We ran PBE0-D3(BJ) on r²SCAN+rVV10 geometries on the reaction Si-N + HF → Si-F + H-N of one molecule with one Si-N bond in Hf2Si2O5N2 with an amorphous structure (at one 1.71 Å bond picked for a low transition state, with the attacked Si bonded to 1 O and 3 N, and the leaving N to 1 Si and 2 Hf at angles of 122° and 130° to the bond) (remark: a learned potential made the glass; the molecule splits at another bond first; the attacked bond doesn't fully break) and found that its computed Eg(Γ) of the product cell is 4.74 eV.

We ran PBE0-D3(BJ) on r²SCAN+rVV10 geometries on the reaction Si-H + NH3 → Si-NH2 + H2 of one molecule with one Si-H bond in a-SiCN:H (39 at.% H, Si36N22C28H54) (at one 1.5 Å bond picked for a low transition state, with the attacked Si bonded to 2 H, 1 N and 1 C, and the leaving H to 1 Si) (remark: the glass is a bond-switching model; the highest of 2 saddles) and found that its computed supercell bandgap at the Γ point in the transition state is 5.09 eV.

When the reaction Si-N + NH3 → Si-NH2 + H-N of one molecule with one Si-N bond in a-SiOCN containing 11 at.% H (Si40O40N18C10H14 cell) (at one 1.77 Å bond picked as typical, with the attacked Si bonded to 1 O and 3 N, and the leaving N to 3 Si at angles of 119° and 122° to the bond) is calculated with PBE0-D3(BJ) on r²SCAN+rVV10 geometries (remark: the glass is a bond-switching model), the computed HOMO–LUMO gap at Γ of the initial molecule-free cell is 6.46 eV, the computed Γ-point electronic gap of the cell in the initial state (molecule in place, not yet reacted) is 6.54 eV and the computed Eg(Γ) of the product cell is 6.26 eV.

When the reaction Si-H + NH3 → Si-NH2 + H2 of one molecule with one Si-H bond in a-SiN:H with 20 at.% H (Si44N62H26 model) (at one 1.49 Å bond picked for a low product, with the attacked Si bonded to 1 H and 3 N, and the leaving H to 1 Si) is calculated with PBE0-D3(BJ) on r²SCAN+rVV10 geometries (remark: the glass is a bond-switching model), the computed HOMO–LUMO gap at Γ of the initial molecule-free cell is 5.20 eV, the computed Γ-point electronic gap of the cell in the initial state (molecule in place, not yet reacted) is 5.21 eV, the computed supercell bandgap at the Γ point in the transition state is 5.17 eV and the computed Eg(Γ) of the product cell is 5.32 eV.

We ran PBE0-D3(BJ) on r²SCAN+rVV10 geometries on the reaction Al-N + H2 → Al-H + H-N of one molecule with one Al-N bond in AlN with an amorphous structure (at one 1.9 Å bond picked as typical, with the attacked Al bonded to 4 N, and the leaving N to 4 Al at angles of 112°, 116° and 121° to the bond) (remark: a learned potential made the glass; the attacked bond doesn't fully break) and found that its computed supercell bandgap at the Γ point in the transition state is 4.61 eV and its computed Eg(Γ) of the product cell is 4.64 eV.

We ran r²SCAN+rVV10 on the reaction Si-CH3 + H2S → Si-SH + CH4 of one molecule with one Si-CH3 bond in methylated silica glass (SiCOH) with three Si atoms for every two methyl groups (simulation cell Si27C18O45H54) (at one 1.85 Å bond picked as typical, with the attacked Si bonded to 3 O and 1 C, and the leaving C to 3 H and 1 Si at angles of 108°, 112° and 113° to the bond) (remark: the glass is a bond-switching model) and found that its computed HOMO–LUMO gap at Γ of the initial molecule-free cell is 6.13 eV, its computed Γ-point electronic gap of the cell in the initial state (molecule in place, not yet reacted) is 5.09 eV, its computed supercell bandgap at the Γ point in the transition state is 4.18 eV and its computed Eg(Γ) of the product cell is 5.10 eV.

When the reaction Mg-O + H2O → Mg-OH + H-O of one molecule with one Mg-O bond in MgSiO3 with an amorphous structure (at one 2.35 Å bond picked as typical, with the attacked Mg bonded to 6 O, and the leaving O to 1 Si and 3 Mg at angles of 79°, 113° and 126° to the bond) is calculated with PBE0-D3(BJ) on r²SCAN+rVV10 geometries (remark: a learned potential made the glass), the computed HOMO–LUMO gap at Γ of the initial molecule-free cell is 6.43 eV.

When the reaction Si-N + H2 → Si-H + H-N of one molecule with one Si-N bond in Si3N4 with an amorphous structure (at one 1.75 Å bond picked as typical, with the attacked Si bonded to 4 N, and the leaving N to 3 Si at angles of 113° and 123° to the bond) is calculated with r²SCAN+rVV10 (remark: a learned potential made the glass), the computed HOMO–LUMO gap at Γ of the initial molecule-free cell is 3.42 eV and the computed Γ-point electronic gap of the cell in the initial state (molecule in place, not yet reacted) is 3.43 eV.

We ran PBE0-D3(BJ) on r²SCAN+rVV10 geometries on the reaction Al-O + HF → Al-F + H-O of one molecule with one Al-O bond in Al2SiO5 with an amorphous structure (at one 1.7 Å bond picked for a low transition state and for a low product, with the attacked Al bonded to 4 O, and the leaving O to 2 Al at an angle of 126° to the bond) (remark: a learned potential made the glass; the molecule falls apart with no barrier; the attacked bond doesn't fully break) and found that its computed Eg(Γ) of the product cell is 6.65 eV.

We ran PBE0-D3(BJ) on r²SCAN+rVV10 geometries on the reaction Si-O + H2 → Si-H + H-O of one molecule with one Si-O bond in bridged organosilica glass (SiCOH) with 25% CH2 and 75% O bridges (simulated as Si32C16O48H32) (at one 1.63 Å bond picked for a low transition state, with the attacked Si bonded to 3 O and 1 C, and the leaving O to 2 Si at an angle of 127° to the bond) (remark: the glass is a bond-switching model; the highest of 2 saddles) and found that its computed supercell bandgap at the Γ point in the transition state is 6.77 eV.

When the reaction Si-O + HF → Si-F + H-O of one molecule with one Si-O bond in amorphous SiO2 (at one 1.62 Å bond picked for a low transition state, with the attacked Si bonded to 4 O, and the leaving O to 2 Si at an angle of 128° to the bond) is calculated with PBE0-D3(BJ) on r²SCAN+rVV10 geometries (remark: a learned potential made the glass; the highest of 2 saddles), the computed supercell bandgap at the Γ point in the transition state is 8.21 eV.

We ran PBE0-D3(BJ) on r²SCAN+rVV10 geometries on the reaction Si-O + NH3 → Si-NH2 + H-O of one molecule with one Si-O bond in phosphosilicate glass (PSG) with P:Si = 1:8 (Si32P4O74 model) (at one 1.61 Å bond picked as typical, with the attacked Si bonded to 4 O, and the leaving O to 2 Si at an angle of 156° to the bond) (remark: the glass is a bond-switching model) and found that its computed HOMO–LUMO gap at Γ of the initial molecule-free cell is 7.85 eV and its computed Γ-point electronic gap of the cell in the initial state (molecule in place, not yet reacted) is 6.55 eV.

When the reaction Y-O + HF → Y-F + H-O of one molecule with one Y-O bond in Y2O3 with an amorphous structure (at one 3.91 Å bond picked for a low transition state, with the attacked Y bonded to 5 O, and the leaving O to 3 Y at angles of 81°, 89° and 136° to the bond) is calculated with r²SCAN+rVV10 (remark: a learned potential made the glass; the molecule falls apart with no barrier; the attacked bond doesn't fully break), the computed Eg(Γ) of the product cell is 4.20 eV.

When the reaction Si-O + H2 → Si-H + H-O of one molecule with one Si-O bond in organosilicate glass (SiCOH) with one methyl group to three Si (modelled as Si30C10O55H30) (at one 1.63 Å bond picked for a low product, with the attacked Si bonded to 3 O and 1 C, and the leaving O to 2 Si at an angle of 145° to the bond) is calculated with PBE0-D3(BJ) on r²SCAN+rVV10 geometries (remark: the glass is a bond-switching model), the computed HOMO–LUMO gap at Γ of the initial molecule-free cell is 7.95 eV, the computed Γ-point electronic gap of the cell in the initial state (molecule in place, not yet reacted) is 8.00 eV, the computed supercell bandgap at the Γ point in the transition state is 6.97 eV and the computed Eg(Γ) of the product cell is 7.84 eV.

When the reaction Si-N + H2 → Si-H + H-N of one molecule with one Si-N bond in Si2N2O with an amorphous structure (at one 1.73 Å bond picked as typical, with the attacked Si bonded to 1 O and 3 N, and the leaving N to 3 Si at angles of 86° and 119° to the bond) is calculated with PBE0-D3(BJ) on r²SCAN+rVV10 geometries (remark: a learned potential made the glass; the attacked bond doesn't fully break), the computed Eg(Γ) of the product cell is 5.78 eV.

When the reaction Al-O + HF → Al-F + H-O of one molecule with one Al-O bond in Al2O3 with an amorphous structure (at one 1.79 Å bond picked as typical, with the attacked Al bonded to 4 O, and the leaving O to 3 Al at angles of 125° and 134° to the bond) is calculated with PBE0-D3(BJ) on r²SCAN+rVV10 geometries (remark: a learned potential made the glass; the molecule falls apart with no barrier; the attacked bond doesn't fully break), the computed Eg(Γ) of the product cell is 6.41 eV.

We ran PBE0-D3(BJ) on r²SCAN+rVV10 geometries on the reaction Si-H + NH3 → Si-NH2 + H2 of one molecule with one Si-H bond in a-SiCN:H (21 at.% H, Si46N32C26H28) (at one 1.47 Å bond picked as typical, with the attacked Si bonded to 1 H, 2 N and 1 C, and the leaving H to 1 Si) (remark: the glass is a bond-switching model; this glass's gap and easiest reactions may be those of defects; the highest of 2 saddles) and found that its computed supercell bandgap at the Γ point in the transition state is 4.29 eV.

We ran PBE0-D3(BJ) on r²SCAN+rVV10 geometries on the reaction Hf-O + HF → Hf-F + H-O of one molecule with one Hf-O bond in HfO2 with an amorphous structure (at one 1.92 Å bond picked for a low transition state and for a low product, with the attacked Hf bonded to 7 O, and the leaving O to 2 Hf at an angle of 113° to the bond) (remark: a learned potential made the glass) and found that its computed HOMO–LUMO gap at Γ of the initial molecule-free cell is 6.44 eV.